Y3Pt4Al4 [Immm, #71] was studied in r²SCAN, where its CIELAB lightness L* equals 78, its CIELAB a* (+ red, − green) equals 5, its color parameter b* equals 6 and its chroma in the CIE L*a*b* colour space equals 7.
Within r2SCAN+U, Mn2Pt2O7 [Fd-3m, #227] is found to have a net magnetization of 0.73 μB per atom.
Within r²SCAN, Ba2V4Te3O18 [C2/c, #15] is found to have a bulk modulus B of 36 GPa.
IrGa [P213, #198] was studied in r²SCAN, where its ⟨V_Bader⟩(Ir) equals 18.1 Å³ and its ⟨V_Bader⟩(Ga) equals 10.6 Å³.
Within r²SCAN, Zr4AlN2 [Cmcm, #63] is found to have an interband imaginary permittivity ε″ at 3 eV of 13 and an interband imaginary permittivity ε″ at 5 eV of 7.5.
Cs2CoNpO6 [I4/mmm, #139] was studied in r2SCAN+U, where its formation energy from the elements equals -2.12 eV atom⁻¹.
Sr4RhGa [C2/c, #15] was studied in r²SCAN, where its formation energy from the elements equals -0.26 eV atom⁻¹.
KMnF3 [Pnma] was studied in r2SCAN+U, where its computed band-gap energy equals 4.19 eV.